Within DFT-r2SCAN, Sc on Ga's site next to interstitial Be in wurtzite GaN (P63mc) (charge +2, Cs symmetry) is found to have an average distance between the defect Be atom and 3 neighboring N atoms of 1.660 Å and a net μ_spin of 0 Bohr magnetons.